electron-impact fragmentation of ClF₂ gas into the cation ClF⁺ and the atomic anion F⁻
functional: PBE0-D3(BJ)//ωB97X-D3(BJ)
remark: not checked against measurements
thermochemical threshold energy at 0 K: 10.18 eV

the gas-phase dissociative electron attachment e⁻ + acnac → CH3C(O)CHC(CH3)NCH2 + H⁻, parent molecule: the neutral radical of the 4-methylamino-3-penten-2-onato ligand
functional: B2GP-PLYP-D3(BJ)//ωB97X-D3(BJ)
remark: not checked against measurements
thermochemical threshold energy at 0 K: 1.26 eV

dissociative electron attachment to gas-phase GeCl(OH)₃ producing GeCl(OH)₂⁻ and OH
functional: r2SCAN-D4//ωB97X-D3(BJ)
remark: not checked against measurements
thermochemical threshold energy at 0 K: 1.21 eV

gas-phase dissociative electron attachment e⁻ + PGMEA → CH3OCH2CH(O)CH3 + CH3CO⁻, parent molecule: 1-methoxy-2-propyl acetate
functional: r2SCAN-D4//ωB97X-D3(BJ)
remark: not checked against measurements
thermochemical threshold energy at 0 K: 3.77 eV

the gas-phase dissociative electron attachment e⁻ + SbClBr2 → SbClBr + Br⁻
functional: CCSD(T)//ωB97X-D3(BJ)
remark: not checked against measurements
thermochemical threshold energy at 0 K: -0.52 eV

gas-phase dissociative electron attachment e⁻ + ZrCp2Cl → ZrCp2⁻ + Cl
functional: ωB97M-V//ωB97X-D3(BJ)
remark: not checked against measurements
thermochemical threshold energy at 0 K: 5.01 eV

the gas-phase ion-pair formation e⁻ + Ta(NEt2)3 → Ta(NEt2)2⁺ (rearranged) + NEt2⁻ + e⁻
functional: ωB97M-V//ωB97X-D3(BJ)
remark: not checked against measurements; a ground state's spin is unsure; spin-contaminated
thermochemical threshold energy at 0 K: 8.47 eV

gas-phase dissociative ionization e⁻ + Ga(allyl)Me2 → GaMe2 + allyl⁺ + 2 e⁻
functional: r2SCAN-D4//ωB97X-D3(BJ)
remark: not checked against measurements
thermochemical threshold energy at 0 K: 10.61 eV

gas-phase dissociative electron attachment e⁻ + Cu(OEt) → Cu⁻ + OEt
functional: r2SCAN-D4//ωB97X-D3(BJ)
remark: not checked against measurements; a structure keeps a stray imaginary mode
thermochemical threshold energy at 0 K: 1.24 eV

dissociative ionization of gas-phase VO(NH₂)₂ by electron impact to give V(NH₂)₂⁺ + O + 2e⁻
functional: B2GP-PLYP-D3(BJ)//ωB97X-D3(BJ)
remark: not checked against measurements
thermochemical threshold energy at 0 K: 13.88 eV

gas-phase dissociative ionization e⁻ + GaH(OtBu) → GaH + OtBu⁺ (rearranged) + 2 e⁻
functional: ωB97M-V//ωB97X-D3(BJ)
remark: not checked against measurements
thermochemical threshold energy at 0 K: 8.15 eV

the gas-phase dissociative ionization e⁻ + HI → I⁺ + H + 2 e⁻
functional: PBE0-D3(BJ)//ωB97X-D3(BJ)
remark: not checked against measurements
thermochemical threshold energy at 0 K: 13.30 eV